First-principles data

At the r2SCAN+rVV10 level, a sheet of NbCrS5 (space group P21/m) (2 layers) shows an energy of cleavage of 0.4 J/m2. At the r2SCAN+SOC level, Mg2MnI3Br3 (space group P1) shows a maximum local spin moment of 4.490 Bohr magnetons and a maximum on-site orbital magnetic moment (absolute value) of 0.011 Bohr magnetons.